First-principles data

Within transition-state theory on r²SCAN+rVV10, one CO molecule in Si28B24N54C8H10 model of amorphous SiBCN with 8 at.% hydrogen (remark: not checked against measurements; the glass is a bond-switching model; may hold only below about 10^4 Pa; for the intact gas, which may also react with the glass; may be too low, as a cell with no path isn't counted; uncertain by an order of magnitude or more; a real film may be far more permeable) is found to have a log10 of the permeability in mol/(m s Pa) (dilute gas, 25 °C, median over 4 cells) of -32.4.

One Ne atom in OSG (SiCOH) with two methyl groups per three Si atoms (modeled as Si27C18O45H54) (one amorphous cell, at the diffusion path's bottleneck, nearest atom 2.07 Å from its center in the gas-free matrix, minimum penetrant–matrix distance Ne–H 2.48 Å) was studied in transition-state theory on r²SCAN+rVV10 (remark: not checked against measurements; the glass is a bond-switching model; uncertain by an order of magnitude or more; a real film may be far more permeable), where its log10 of the permeability in mol/(m s Pa) (that cell's, dilute gas, 25 °C) equals -12.5, its log10 of the permeability in mol/(m s Pa) (that cell's, dilute gas, 200 °C) equals -12.7 and its log10 of the permeability in mol/(m s Pa) (that cell's, dilute gas, 400 °C) equals -12.7.

Within transition-state theory on r²SCAN on r²SCAN+rVV10 geometries, one Ne atom in amorphous SiO2 containing one OH for every six silicon atoms (simulated as Si36O75H6) (remark: not checked against measurements; the glass is a bond-switching model; uncertain by an order of magnitude or more; a real film may be far more permeable; in some cells the top is approximate, as no saddle converged) is found to have a log10 of the permeability in mol/(m s Pa) (dilute gas, 25 °C, median over 5 cells) of -20.8, a log10 of the permeability in mol/(m s Pa) (dilute gas, 200 °C, median over 5 cells) of -18.2 and a log10 of the permeability in mol/(m s Pa) (dilute gas, 400 °C, median over 5 cells) of -16.9.

Within transition-state theory on PBE0-D3(BJ) on r²SCAN+rVV10 geometries, one N2 molecule in P-doped silica glass (PSG, atomic P/Si = 1/8, Si32P4O74 supercell) (remark: not checked against measurements; the glass is a bond-switching model; uncertain by an order of magnitude or more; a real film may be far more permeable) is found to have a log10 of the permeability in mol/(m s Pa) (dilute gas, 25 °C, median over 5 cells) of -30.6, a log10 of the permeability in mol/(m s Pa) (dilute gas, 200 °C, median over 5 cells) of -24.9, a log10 of the permeability in mol/(m s Pa) (dilute gas, 400 °C, median over 5 cells) of -21.9 and a log10 of the permeability in mol/(m s Pa) (dilute gas, 900 °C, median over 5 cells) of -18.9.

One CO2 molecule in densified a-SiO2 was studied in transition-state theory on r²SCAN on r²SCAN+rVV10 geometries (remark: not checked against measurements; the glass is a bond-switching model; uncertain by an order of magnitude or more; a real film may be far more permeable; in some cells a lower path may be missing), where its log10 of the permeability in mol/(m s Pa) (dilute gas, 25 °C, median over 5 cells) equals -58.3, its log10 of the permeability in mol/(m s Pa) (dilute gas, 200 °C, median over 5 cells) equals -42.8, its log10 of the permeability in mol/(m s Pa) (dilute gas, 400 °C, median over 5 cells) equals -34.8 and its log10 of the permeability in mol/(m s Pa) (dilute gas, 900 °C, median over 5 cells) equals -26.7.

One NH3 molecule in threefold-coordinated (sp²) amorphous BN was studied in transition-state theory on r²SCAN+rVV10 (remark: not checked against measurements; the glass is a bond-switching model; for the intact gas, which may also react with the glass; uncertain by an order of magnitude or more; a real film may be far more permeable; in some cells a lower path may be missing, or the barrier is only a lower bound for its path, or one of the path's saddles is unconfirmed, so the barrier may be too low), where its log10 of the permeability in mol/(m s Pa) (dilute gas, 200 °C, median over 5 cells) equals -42.8 and its log10 of the permeability in mol/(m s Pa) (dilute gas, 400 °C, median over 5 cells) equals -34.8.

Within transition-state theory on r²SCAN on r²SCAN+rVV10 geometries, one Ar atom in amorphous SiOCN with 11% H (modelled as Si40O40N18C10H14) (remark: not checked against measurements; the glass is a bond-switching model; uncertain by an order of magnitude or more; a real film may be far more permeable) is found to have a log10 of the permeability in mol/(m s Pa) (dilute gas, 200 °C, median over 5 cells) of -27.8 and a log10 of the permeability in mol/(m s Pa) (dilute gas, 400 °C, median over 5 cells) of -23.7.

One HCl molecule in a-SiCN:H with 39 at.% H (modeled as Si36N22C28H54) (site: one cell's bottleneck, ring: 9 Si, 6 C, 3 N, center to nearest atom of undisturbed glass: 2.03 Å, shortest contact: H–C 1.95 Å) was studied in transition-state theory on r²SCAN+rVV10 (remark: not checked against measurements; the glass is a bond-switching model; may hold only below about 10^4 Pa; for the intact gas, which may also react with the glass; the top is approximate, as no saddle converged; uncertain by an order of magnitude or more; a real film may be far more permeable), where its log10 of the permeability in mol/(m s Pa) (that cell's, dilute gas, 25 °C) equals -25.6.

Within transition-state theory on r²SCAN+rVV10, one CO2 molecule in borophosphosilicate glass with three B and two P to 14 Si (modelled as Si28B6P4O75) (at one cell's bottleneck, in a ring of 4 Si, 1 B, 2 P and 7 O atoms, centred 1.7 Å from the nearest atom of the undisturbed glass, closest contact C to O 2.40 Å) (remark: not checked against measurements; the glass is a bond-switching model; may hold only below about 10^4 Pa; uncertain by an order of magnitude or more; a real film may be far more permeable) is found to have a log10 of the permeability in mol/(m s Pa) (that cell's, dilute gas, 25 °C) of -39.7.

Within transition-state theory on PBE0-D3(BJ) on r²SCAN+rVV10 geometries, one H2O molecule in organosilica glass (SiCOH) with equimolar CH3 and Si (model composition Si22C22O33H66) (remark: not checked against measurements; the glass is a bond-switching model; may hold only below about 10^4 Pa; uncertain by an order of magnitude or more; a real film may be far more permeable; in some cells a lower path may be missing) is found to have a log10 of the permeability in mol/(m s Pa) (dilute gas, 25 °C, median over 5 cells) of -14.4.

Within transition-state theory on rev-vdW-DF2 on r²SCAN+rVV10 geometries, one CO2 molecule in non-crystalline silicon oxycarbide containing 9 atom % C but no H (simulation cell Si42C10O64) (remark: not checked against measurements; the glass is a bond-switching model; may hold only below about 10^3 Pa; for the intact gas, which may also react with the glass; uncertain by an order of magnitude or more; a real film may be far more permeable; in some cells one of the path's saddles is unconfirmed, so the barrier may be too low) is found to have a log10 of the permeability in mol/(m s Pa) (dilute gas, 25 °C, median over 5 cells) of -25.7.

Within transition-state theory on r²SCAN+rVV10, one Ar atom in Si30B8O72 model of borosilicate glass with four B for every 15 Si (remark: not checked against measurements; the glass is a bond-switching model; may hold only below about 10^5 Pa; uncertain by an order of magnitude or more; a real film may be far more permeable) is found to have a log10 of the permeability in mol/(m s Pa) (dilute gas, 25 °C, median over 5 cells) of -29.3.

One NO molecule in SiN:H (amorphous, H content 20 at.%, model Si44N62H26) was studied in transition-state theory on rev-vdW-DF2 on r²SCAN+rVV10 geometries (remark: not checked against measurements; the glass is a bond-switching model; the search can miss sites where the gas takes an electron or reacts; for the intact gas, which may also react with the glass; uncertain by an order of magnitude or more; a real film may be far more permeable; in some cells the gas is partly an ion, which semilocal DFT favours, or the gas reacts beyond the saddle, or some of the gas's spin passes to the glass), where its log10 of the permeability in mol/(m s Pa) (dilute gas, 25 °C, median over 5 cells) equals -47.2, its log10 of the permeability in mol/(m s Pa) (dilute gas, 200 °C, median over 5 cells) equals -35.7 and its log10 of the permeability in mol/(m s Pa) (dilute gas, 400 °C, median over 5 cells) equals -29.8.

One CH4 molecule in hybrid organosilica glass (SiCOH) with CH2 substituted for one in four bridging oxygens (simulation cell Si32C16O48H32) (at one cell's bottleneck, in a ring of 8 Si, 2 C and 6 O atoms, centred 1.49 Å from the nearest atom of the undisturbed glass, closest contact H to H 2.07 Å) was studied in transition-state theory on r²SCAN+rVV10 (remark: not checked against measurements; the glass is a bond-switching model; uncertain by an order of magnitude or more; a real film may be far more permeable), where its log10 of the permeability in mol/(m s Pa) (that cell's, dilute gas, 25 °C) equals -30.1, its log10 of the permeability in mol/(m s Pa) (that cell's, dilute gas, 200 °C) equals -24.4 and its log10 of the permeability in mol/(m s Pa) (that cell's, dilute gas, 400 °C) equals -21.4.

One Ar atom in GeS2 glass was studied in transition-state theory on PBE0-D3(BJ) on r²SCAN+rVV10 geometries (remark: not checked against measurements; a learned potential made the glass; uncertain by an order of magnitude or more; a real film may be far more permeable; in some cells the top is approximate, as no saddle converged, or what the saddle joins is unconfirmed, or the barrier is only a lower bound for its path), where its log10 of the permeability in mol/(m s Pa) (dilute gas, 25 °C, median over 5 cells) equals -22.3, its log10 of the permeability in mol/(m s Pa) (dilute gas, 200 °C, median over 5 cells) equals -19.2 and its log10 of the permeability in mol/(m s Pa) (dilute gas, 400 °C, median over 5 cells) equals -17.6.

One H2O molecule in Si4O5N2 glass (site: one cell's bottleneck, ring: 6 Si, 3 N, 3 O, center to nearest atom of undisturbed glass: 1.77 Å, shortest contact: H–N 1.87 Å) was studied in transition-state theory on r²SCAN+rVV10 (remark: not checked against measurements; a learned potential made the glass; for the intact gas, which may also react with the glass; uncertain by an order of magnitude or more; a real film may be far more permeable), where its log10 of the permeability in mol/(m s Pa) (that cell's, dilute gas, 200 °C) equals -20.9, its log10 of the permeability in mol/(m s Pa) (that cell's, dilute gas, 400 °C) equals -19.3 and its log10 of the permeability in mol/(m s Pa) (that cell's, dilute gas, 900 °C) equals -17.4.

Within transition-state theory on r²SCAN+rVV10, one N2 molecule in Ta2O5 glass (at the migration bottleneck of one glass model, inside a ring with 5 Ta and 5 O members, centred 1.86 Å from the nearest atom before gas insertion, tightest contact 2.59 Å from guest N to host O) (remark: not checked against measurements; a learned potential made the glass; uncertain by an order of magnitude or more; a real film may be far more permeable) is found to have a log10 of the permeability in mol/(m s Pa) (that cell's, dilute gas, 25 °C) of -37.8, a log10 of the permeability in mol/(m s Pa) (that cell's, dilute gas, 200 °C) of -29.4 and a log10 of the permeability in mol/(m s Pa) (that cell's, dilute gas, 400 °C) of -25.1.

One triplet O2 molecule in Si2N2O glass was studied in transition-state theory on r²SCAN+rVV10 (remark: not checked against measurements; a learned potential made the glass; the search can miss sites where the gas takes an electron or reacts; for the intact gas, which may also react with the glass; uncertain by an order of magnitude or more; a real film may be far more permeable; in some cells the gas is partly an ion, which semilocal DFT favours, or the gas reacts beyond the saddle, or another electronic state may be lower, or some of the gas's spin passes to the glass), where its log10 of the permeability in mol/(m s Pa) (dilute gas, 25 °C, median over 5 cells) equals -74.0, its log10 of the permeability in mol/(m s Pa) (dilute gas, 200 °C, median over 5 cells) equals -52.5, its log10 of the permeability in mol/(m s Pa) (dilute gas, 400 °C, median over 5 cells) equals -41.6 and its log10 of the permeability in mol/(m s Pa) (dilute gas, 900 °C, median over 5 cells) equals -30.4.